First-principles data

Crystal	Space group	Case	Functional	Remark	Result
otherwise uncovered Si(001)-2×1 surface, one Ge atom buried just below the reacting site	-	reaction SiH2* → SiH* + H* (decomposition of an adsorbed fragment; the group's H moves to a surface Si atom that is bonded to its site) bridging neighbouring atoms of two dimers in one row (Si and Si), 2.36 nm² cell	transition-state theory on RPBE//r²SCAN+rVV10	r2SCAN+rVV10 missed its lab check on barriers; a state with two lone dangling bonds may have a lower, spin-polarized form	log10 of the rate constant of crossing the barrier in s⁻¹ (400 °C) 7.7; log10 of the rate constant of crossing the barrier in s⁻¹ (600 °C) 8.9; log10 of the rate constant of crossing the barrier in s⁻¹ (800 °C) 9.7; log10 of the rate constant of crossing the barrier in s⁻¹ (1000 °C) 10.3
a-HfO2 (6.7 OH/nm²)	-	reaction Hf(NEtMe)4 → HfC12H32N4(H)* (in which the surface's O-H bond parts, with what it took from the surface in brackets; Hf(NEtMe)4 = tetrakis(ethylmethylamido)hafnium) at a full inhibitor layer of butylphosphonic acid (bound by BuPO3H2 + OH* → PC4H10O3* + H2O; 3.3 per nm²), less one molecule per cell,, 1.19 nm² cell, gas at 10 Pa	transition-state theory on r²SCAN+rVV10	not checked against measurements; from a constrained structure, not a true saddle; one patch of a glass that a learned potential made; the product can fall back, so it assumes a further step that takes 1 s; with estimated vibrations	log10 of the net rate per site in s⁻¹, ignoring competing reactions (150 °C) 2.7; log10 of the net rate per site in s⁻¹, ignoring competing reactions (250 °C) -1.6; log10 of the net rate per site in s⁻¹, ignoring competing reactions (350 °C) -4.6
zinc indium gallium oxide ZnInGaO4	R3m	Pt_Zn defect, ordered model, charge +2, 2 unpaired electrons, no free-carrier scattering, 1e20 defects/cm³	r²SCAN + T-matrix and Boltzmann transport	this method missed its lab check on dopants that give free carriers; the defect's scattering is probably a little low; leaves out scattering by the defect's spin or reorientation; the real, disordered material conducts heat much less well	mean phonon-defect scattering rate (0.5 THz) 0.49 ns⁻¹; mean phonon-defect scattering rate (1 THz) 78 ns⁻¹; mean phonon-defect scattering rate (1.5 THz) 57 ns⁻¹; mean phonon-defect scattering rate (2 THz) 29 ns⁻¹; mean phonon-defect scattering rate (3 THz) 60 ns⁻¹; mean phonon-defect scattering rate (4 THz) 82 ns⁻¹
polar orthorhombic ZrO2 (space group 29) with cation-site In at 6.25% and compensating O vacancies on 1.56% of the O sublattice	-	stress-free, one quasi-random Zr30In2O63 cell	r²SCAN+rVV10	-	volume per cation site 34.05 Å³; mean polar displacement of the anions from their fluorite sites 0.267 Å
CH3CH2CHC adsorbed on the Co/Si-terminated CoSi2(110) surface	-	-	rev-vdW-DF2	this method missed its lab check	formation energy (against CH4(g) and H2(g)) 3.39 eV
amorphous SiO2 with 4.1 OH per nm²	-	pinacolborane adsorbed, 1.45 nm² cell, gas at 10 Pa	transition-state theory on HSE06-D3(BJ)//r²SCAN+rVV10	not checked against measurements; one patch of a glass that a learned potential made; the slab has a lower form	log10 of the equilibrium fractional coverage by the intact molecule, ignoring reactions (250 °C) -3.7
free-standing cubic (P-43m) ZrO2(111) slab with 5 cation layers	-	at -3% biaxial strain, bare, held to its symmetry	r²SCAN+rVV10	not checked against measurements	in-plane stress along the cell's 7.00 Å edge (of the equally strained bulk crystal, positive if tensile) -7.87 GPa; in-plane stress perpendicular to the cell's 7.00 Å edge (of the equally strained bulk crystal, positive if tensile) -7.88 GPa; in-plane shear stress magnitude along the cell's 7.00 Å edge (of the equally strained bulk crystal) 0.02 GPa
rutile GeO2	P42/mnm	Ga on Ge's site, charge -1, no free-carrier scattering, 1e20 defects/cm³	PBEsol (partly with r²SCAN force constants) + T-matrix and Boltzmann transport	the same calculation in r2SCAN missed its lab check on dopants that give free carriers	mean phonon-defect scattering rate from the mass change alone (1.5 THz) 0.00032 ns⁻¹; mean phonon-defect scattering rate from the mass change alone (2 THz) 0.0010 ns⁻¹; mean phonon-defect scattering rate from the mass change alone (3 THz) 0.0067 ns⁻¹; mean phonon-defect scattering rate from the mass change alone (4 THz) 0.038 ns⁻¹; mean phonon-defect scattering rate from the mass change alone (6 THz) 0.20 ns⁻¹; mean phonon-defect scattering rate from the mass change alone (8 THz) 0.13 ns⁻¹
SiO2 on Si0.75Ge0.25(001) strained to the silicon lattice	-	Si dangling bond (backed by two Si and one Ge, a centre of the Pb family) near the interface, 0.9 Å into the Si0.75Ge0.25 from interface 1, total charge 0, reaction: Si-H → bare Si + H on a nearby anion	DFT-r2SCAN	one path at one site in one model; the same calculation in HSE06 missed its lab check	forward barrier 2.01 eV; reverse barrier 0.03 eV; reaction energy (final less initial state) 1.98 eV
Si	-	C_i–Pt_Si pair, charge +1, spin 1/2, about Cs symmetry, nucleus: Si with 4 Si at 2.34 to 2.37 Å, 3.43 Å from the atom with the most spin, mean of 2 alike	PBEsol on HSE06 geometries	the isotropic part lacks core polarization	isotropic ²⁹Si hyperfine coupling a -20.8 MHz; axial ²⁹Si hyperfine coupling b (A∥ = a + 2b) -3.30 MHz
Mo(110), with half a layer of O in threefold hollows (2×1)	-	C atom (bonded to 2 H, C and Zn, and to Mo of the surface) of intact adsorbed ZnEt2, coverage 0.89 per nm²	RPBE ΔSCF on r²SCAN+rVV10 geometries	not checked against measurements; at best metastable, as a reacted form is lower	core-level C 1s binding-energy shift (relative to C bonded to 2 H, C and Zn in gaseous ZnEt2, after adding the adsorbate-free surface's work function) -1.16 eV
gas-phase reaction MgMe2 + H2O → MgMe(OH) + CH4	-	-	CCSD(T)//PBE0-D3(BJ)	not checked against measurements; the reactants first form a complex; the barrier from the reactants' complex may be much higher	activation enthalpy at 298 K (one step, from separated reactants) -31.7 kJ/mol
clean RuAl(110)	-	surface Ru atom (bonded to 6 Al and 4 Ru, and to Cl of the adsorbate; 0.1 Å above the adsorbate-free surface's top heavy atom; one of 2 alike) beside reacted AlCl3 (split into AlCl2 (on Ru) and Cl (on Al and Ru)), coverage 1.00 per nm²	PBEsol ΔSCF on r²SCAN+rVV10 geometries	its lab check passed, but had no case like this; its calibration, in a metal, may not carry over; other products may be lower	core-level Ru 3d5/2 binding energy (from the Fermi level, calibrated to one measured line) 278.65 eV
amorphous oxide with a metal composition of In:Ga:Zn = 3:1:2	-	O atom (bonded to 1 In and 2 Ga; to 1 In and 3 Ga without the defect; 2.18 Å from the defect) at an O vacancy holding two H (charge 0; as two H on metals; the missing O was bonded to 2 In and 1 Ga; nearest metals In at 1.8 Å, Ga at 2.1 Å, In at 2.4 Å, Ga at 3.1 Å and Zn at 3.4 Å)	DFT-r2SCAN	not checked against measurements; a learned potential made the glass; includes a lasting rearrangement of the glass; with the core hole its sign may differ	initial-state O 1s binding-energy shift (relative to its element's mean in the defect-free film) -0.18 eV; initial-state O 1s binding-energy shift (relative to the same atom without the defect) 0.16 eV
ring-opening step cyclo[CCH(O)CH2CH2CCHCHCH]* -> CCHCHCHCCH2CH2CHO* on the Rh(111) surface	-	-	r²SCAN+rVV10//rev-vdW-DF2	not checked against measurements; the slab's lower magnetic state isn't used	reaction energy (each species adsorbed separately) -0.18 eV
wurtzite AlN with Sn replacing Al at the 180° domain wall on (10-10)	-	the zigzag inversion boundary IDB*, charge +1, one defect per 93 Å² of wall, wall moving held flat	PBEsol on r²SCAN+rVV10 geometries	not checked against measurements; uncorrected for its images' field, which can attract the wall	barrier for the wall to step through the defect (easier direction) 2.775 eV; barrier for the wall to step through the defect (harder direction) 2.841 eV; highest overall climb for the wall to pass the defect (easier direction) 2.971 eV; highest overall climb for the wall to pass the defect (harder direction) 2.984 eV
gas-phase dissociative ionization e⁻ + SiF3(SMe) → SiF3⁺ + SMe + 2 e⁻	-	-	B2GP-PLYP-D3(BJ)//ωB97X-D3(BJ)	not checked against measurements	thermochemical threshold energy at 0 K 13.04 eV
fcc Ir(111) / one sheet of 2H-MoS2 / fcc Ir(111) junction	-	listed from the bottom up, matched at 4:3:4 surface cells, strained by up to 0.7%, each crystal's close-packed rows turned from the last one's by 30° then 30°, the two leads aligned, taking the sheet's zigzag rows	rev-vdW-DF2	the same calculation in r2SCAN missed its lab check; an idealized interface	work of adhesion (between the 2H-MoS2 and the upper Ir) 1.31 J/m²
atomic H adsorbed on Al/Sc-terminated Al3Sc(111) precovered with 10.3 H per nm²	-	1.16 nm² cell	r²SCAN+rVV10//rev-vdW-DF2	the same calculation in rev-vdW-DF2 missed its lab check on clean surfaces	formation energy (against H2(g)) -0.10 eV; change in adsorption energy from the clean surface (positive if weaker) 0.41 eV
amorphous In-Ga-Zn oxide (In:Ga:Zn = 2:2:1)	-	O atom (bonded to 1 In and 2 Ga; 3.00 Å from the defect) at interstitial H (charge -1; as H on metal; nearest metals In at 1.9 Å, In at 2.0 Å, Ga at 2.8 Å, Ga at 3.0 Å and In at 3.3 Å)	HSE06 on r²SCAN geometries	such values missed their lab check; a learned potential made the glass; usually not the lowest form at this charge	quadrupole coupling C_Q of ¹⁷O 5.32 MHz
gas-phase dissociative ionization e⁻ + Ge(hmds) → Ge + hmds⁺ (rearranged) + 2 e⁻	-	hmds: bis(trimethylsilyl)amido	PBE0-D3(BJ)//ωB97X-D3(BJ)	not checked against measurements; an atom's spin-orbit lowering may be too small	thermochemical threshold energy at 0 K 9.35 eV
bare (0001)-oriented α-Al2O3 substrate	-	reaction NH3 → NH2* + H* (dissociative adsorption), 1.37 nm² cell	r²SCAN+rVV10	this method missed its lab check on barriers	activation barrier (from the adsorbed state) 0.91 eV; transition-state energy (relative to the separated reactants) -0.91 eV; reverse barrier 0.06 eV
gaseous InCl2(NH2)	-	name: amidodichloroindium	ωB97M-V without VV10//ωB97X-D3(BJ)	-	dipole moment 2.75 D
the gas-phase reaction MoH2(EtCp)2 → MoH2(EtCp) + EtCp	-	-	a collision-limit estimate on ωB97M(2)//PBE0-D3(BJ) with Lindemann falloff	not checked against measurements; far from the other functionals; a ground state's spin is unsure; the products need a change of spin	log10 of an upper bound on the rate constant in s⁻¹ (300 °C, in 100 Pa of N2) -26.0